Within PBEsol, a (100)-oriented surface of Ti-Rh compound Ti7Rh (Immm) (7.7 Å thick) is found to have a surface formation energy of 2.1 J m⁻².

Within HSE06, lanthanum iron iridium silicide (LaFeIrSi2) (I-4m2) (remark: doubtful: it includes the strain energy of another functional's geometry) is found to have an E_f of -0.7 eV per atom.

Within PBEsol, Nb_Ni in barium nickel oxide (BaNiO3) (P63mc) (1 in every 6 substituted) is found to have a M_tot per cell of 1 Bohr magnetons and a largest single-site spin moment (m_max) of 0.622 Bohr magnetons.

In_Al in C15 LaAl2 (1 in every 16 substituted) was studied in PBEsol, where its energy of substitution equals 0.0 eV.

The (10-10) surface of Y3CBi (P63/mmc) (11.7 Å film) was studied in MVS, where its workfunction equals 3.5 eV.

Within rev-vdW-DF2, Heusler ThAu2In (remark: doubtful) is found to have a DOS within ~0.2 eV of E_F of 0.447 states/eV per atom and an average band velocity magnitude at E_F of 8.345 10⁵ m/s.

Bi substituting for Sn in Ti5Sn3 (P63/mcm) (1 in 12) was studied in LDA (remark: doubtful: it includes the strain energy of another functional's geometry), where its energy of substitution equals 0.6 eV.

Within PBEsol, the (001) surface of Sr5Ga2 (C2/c) (8.1 Å film) is found to have a surface formation energy of 0.6 J m⁻².